formula, symmetry, measured, theory, remark, result
YPd3S4, No. 223, -, r2SCAN, -, highest phonon frequency 371 cm-1; mean phonon frequency 197 cm-1; Debye temperature of the mean phonon frequency 377 K; widest phonon gap 0 cm-1; zero point energy 36.6 meV/atom; isochoric specific heat at 298 K 0.339 J/(g K)
ScPSe4, No. 12, -, r2SCAN+rVV10, -, highest phonon frequency 467 cm-1; highest longitudinal phonon frequency at gamma 467 cm-1; mean phonon frequency 188 cm-1; Debye temperature of the mean phonon frequency 360 K; widest phonon gap 81 cm-1; zero point energy 34.9 meV/atom
AgGaSiSe4, I-4, -, r2SCAN+rVV10, -, highest phonon frequency 434 cm-1; highest longitudinal phonon frequency at gamma 434 cm-1; mean phonon frequency 175 cm-1; Debye temperature of the mean phonon frequency 335 K; widest phonon gap 140 cm-1; zero point energy 32.5 meV/atom
zinc germanium phosphide (ZnGeP2), No. 115, "ZnGeP2 (chalcopyrite, I-42d): Debye temperature 420 K", r2SCAN, -, highest phonon frequency 406 cm-1; highest longitudinal phonon frequency at gamma 399 cm-1; mean phonon frequency 245 cm-1; Debye temperature of the mean phonon frequency 470 K; widest phonon gap 74 cm-1; zero point energy 45.5 meV/atom
CaGaIrO6, No. 163, -, r2SCAN, "may be too low, without LO-TO splitting", highest phonon frequency 740 cm-1
Rb2KYF6, No. 14, -, r2SCAN, -, highest phonon frequency 466 cm-1; mean phonon frequency 181 cm-1; Debye temperature of the mean phonon frequency 348 K; widest phonon gap 120 cm-1; zero point energy 33.7 meV/atom; isochoric specific heat at 298 K 0.554 J/(g K)
Zr2RuPtBi2, No. 122, -, r2SCAN, -, highest phonon frequency 237 cm-1; highest longitudinal phonon frequency at gamma 230 cm-1; mean phonon frequency 141 cm-1; Debye temperature of the mean phonon frequency 270 K; widest phonon gap 9 cm-1; zero point energy 26.2 meV/atom
RhPSe, No. 198, -, r2SCAN, -, highest phonon frequency 412 cm-1; highest longitudinal phonon frequency at gamma 408 cm-1; mean phonon frequency 253 cm-1; Debye temperature of the mean phonon frequency 486 K; widest phonon gap 84 cm-1; zero point energy 47.1 meV/atom
L10 manganese aluminum, -, -, r2SCAN, -, highest phonon frequency 361 cm-1; mean phonon frequency 241 cm-1; Debye temperature of the mean phonon frequency 462 K; widest phonon gap 0 cm-1; zero point energy 44.8 meV/atom; isochoric specific heat at 298 K 0.541 J/(g K)
Cs2Cu3TiF12, P21/c, -, r2SCAN, -, highest phonon frequency 630 cm-1; highest longitudinal phonon frequency at gamma 630 cm-1; mean phonon frequency 249 cm-1; Debye temperature of the mean phonon frequency 478 K; widest phonon gap 0 cm-1; zero point energy 46.3 meV/atom
Mg14NiMnO16, P4/mmm, -, r2SCAN+U, -, highest phonon frequency 696 cm-1; highest longitudinal phonon frequency at gamma 684 cm-1; mean phonon frequency 386 cm-1; Debye temperature of the mean phonon frequency 740 K; widest phonon gap 0 cm-1; zero point energy 71.8 meV/atom
Mg4P6N12Se, No. 217, -, r2SCAN, -, highest phonon frequency 1188 cm-1; highest longitudinal phonon frequency at gamma 1173 cm-1; mean phonon frequency 564 cm-1; Debye temperature of the mean phonon frequency 1082 K; widest phonon gap 53 cm-1; zero point energy 104.9 meV/atom